{"formula": "Sc2Al", "sg": "P63/mmc", "case": "-0.5% biaxial strain in the (10-10) plane", "xc": "r²SCAN", "density of states within about 0.2 eV of the Fermi energy [states/eV per atom]": 1.178, "E_strain [meV/atom]": 0.496, "mean in-plane stress σ∥ (positive = tensile) [GPa]": -0.724}
{"formula": "Y₂Fe₂In", "sg": "#65", "xc": "vdW-DF-cx", "density of states within about 0.2 eV of the Fermi energy [states/eV per atom]": 0.933}
{"formula": "lead(II) sulfide (PbS)", "sg": "#221", "case": "at 1.5 GPa", "xc": "r²SCAN", "remark": "doubtful", "density of states within about 0.2 eV of the Fermi energy [states/eV per atom]": 0.237}
{"formula": "FeAl₂B₂", "sg": "#127", "xc": "r²SCAN", "density of states within about 0.2 eV of the Fermi energy [states/eV per atom]": 0.307, "degree of spin polarisation around EF [%]": 28.96, "G_VRH [GPa]": 137.9, "modulus of elasticity (Hill average) [GPa]": 337.6, "C11 [GPa]": 467.0, "C12 [GPa]": 101.6}
{"formula": "Nb₆CuP₂", "sg": "#189", "case": "at the lattice parameters of Zr₆CuP₂", "xc": "TM", "density of states within about 0.2 eV of the Fermi energy [states/eV per atom]": 0.982}
{"formula": "Ir3Al3Si", "sg": "R-3m", "case": "on the lattice of Co3Al3Si", "xc": "HSE06", "density of states within about 0.2 eV of the Fermi energy [states/eV per atom]": 0.293, "G_VRH [GPa]": 158.7, "modulus of elasticity (Hill average) [GPa]": 423.7, "C11 [GPa]": 693.2, "C12 [GPa]": 344.1, "C13 [GPa]": 279.0}
{"formula": "Nb₂TaC₂", "sg": "#15", "xc": "r²SCAN", "density of states within about 0.2 eV of the Fermi energy [states/eV per atom]": 0.365, "G_VRH [GPa]": 139.2, "modulus of elasticity (Hill average) [GPa]": 350.9, "νH": 0.261, "longitudinal acoustic velocity (polycrystalline average) [km/s]": 6.577, "aggregate shear-wave velocity VS [km/s]": 3.741}
{"formula": "dizirconium silicide (Zr₂Si)", "sg": "#140", "case": "+1.5% axial strain in the [001] direction", "xc": "LAK", "density of states within about 0.2 eV of the Fermi energy [states/eV per atom]": 0.473}
{"formula": "NbAuMg", "sg": "#194", "xc": "HISS", "density of states within about 0.2 eV of the Fermi energy [states/eV per atom]": 0.434}
{"formula": "Ga₃As₂Sb", "sg": "#71", "xc": "r²SCAN", "density of states within about 0.2 eV of the Fermi energy [states/eV per atom]": 0.466}
{"formula": "Ti₂MoGe₆", "sg": "#21", "case": "(001)-plane biaxial strain: +1%, cell clamped out of plane", "xc": "r2SCAN+SOC", "density of states within about 0.2 eV of the Fermi energy [states/eV per atom]": 0.315, "E_strain [meV/atom]": 3.140, "mean in-plane stress σ∥ (positive = tensile) [GPa]": 3.141}
{"formula": "Co₆BPb₂", "sg": "#189", "xc": "PBEsol", "density of states within about 0.2 eV of the Fermi energy [states/eV per atom]": 1.459, "degree of spin polarisation around EF [%]": -74.96, "maximum site-projected spin moment [Bohr magnetons]": 1.208}